Calculated properties

Task: estimate the HSE result for an ultrathin sheet of MnBi2Se4.
Answer: largest atomic spin magnetic moment 4.504 μB

Q: What does DFT-LDA give for rhombohedral Al4NPAs2 (#160) (remark: doubtful: it includes the strain energy of another functional's geometry)?
A: The formation energy from the elements is -0.58 eV atom⁻¹.

Q: What does HSE give for rhombohedral LaScB2S6 (#148)?
A: The calculated minimum direct energy gap is 3.195 eV.

Task: estimate the GGA-PBEsol result for hexagonal Ce2Ru3Pt3B4 (#191) (uniaxial strain ∥ [0001]: +0.75%).
Answer: mean ε_trans -0.309 %